DFT-r2SCAN gives AgIrO3 [P-1] an average QTAIM atomic volume of Ag of 18.4 Å^3, an average QTAIM atomic volume of Ir of 11.8 Å^3 and an average QTAIM atomic volume of O of 11.9 Å^3.
r2SCAN+rVV10 predicts that Mo1 S4 Se2 V2 [P3m1, No. 156] has an average QTAIM atomic volume of V of 9.0 Å^3, an average QTAIM atomic volume of Mo of 13.4 Å^3, an average QTAIM atomic volume of Se of 24.3 Å^3 and an average QTAIM atomic volume of S of 23.3 Å^3.